Simulation summary

Compound & Symmetry & Case & Method & Remark & Surface formation energy [J/m²] & experimental value \\
\hline
AlSiP3 & Pnma, #62 & (001) surface, 6.1 Å slab & r2SCAN+D3(BJ) & doubtful: it includes the strain energy of another functional's geometry & 0.68 & - \\
CaRhCoP2 & I-4m2, #119 & (100) surface, 7.8 Å slab & DFT (PBEsol) & - & 1.40 & - \\
Mg2PtSn & P4/mmm, #123 & (110) surface, 4.4 Å slab & DFT-LDA & - & 1.09 & - \\
LaIr2Al3 & Cmcm, #63 & (110) surface, 12.3 Å slab & r2SCAN meta-GGA & - & 1.66 & - \\
K4CdBi2 & R-3m, #166 & (11-20) surface, 9.1 Å slab & DFT (PBEsol) & - & 0.25 & - \\
TaRhCoZn & F-43m, #216 & (110) surface, 4.2 Å slab & DFT (PBEsol) & - & 2.15 & - \\
Cu2PS4 & I-42m & (101) surface, 13.8 Å film & rMS-RPBEl & doubtful: it includes the strain energy of another functional's geometry & 0.09 & - \\
Au2Cu3 & Immm, #71 & (110) surface, 8.6 Å slab & SG4 & doubtful: it includes the strain energy of another functional's geometry & 1.38 & Cu0.6Au0.4 (alloy): mean surface energy = 0.93 J/m² (1123 K) \\
MnPt5Ni6 & Cmmm, #65 & (010) surface, 5.6 Å slab & PET-OMat-S (machine-learned potential) & - & 2.04 & - \\
ReGaSi & P4/nmm, #129 & (110) surface, 11.2 Å slab & HSE06 hybrid DFT & doubtful: it includes the strain energy of another functional's geometry & 2.37 & - \\
La3In2Ga2 & C2/m, #12 & (010) surface, 4.1 Å slab & PET-OMat-S (machine-learned potential) & - & 0.85 & - \\
AgHg2InS4 & Cm, #8 & (010) surface, 10.3 Å slab & HSE06 hybrid DFT & doubtful: it includes the strain energy of another functional's geometry & 0.23 & - \\
Ni3Sn & I4/mmm, #139 & (100) surface, 3.8 Å slab & HSE06 hybrid DFT & doubtful: it includes the strain energy of another functional's geometry & 1.90 & - \\
La2Rh2Ga & Cmce, #64 & (110) surface, 10.1 Å slab & DFT (PBEsol) & - & 1.24 & - \\
AgCu6 & R-3, #148 & (11-20) surface, 6.8 Å slab & TM & doubtful: it includes the strain energy of another functional's geometry & 2.00 & - \\
CsKPt2O4 & Amm2, #38 & (010) surface, 5.1 Å slab & HSE06 hybrid DFT & doubtful: it includes the strain energy of another functional's geometry & 0.10 & - \\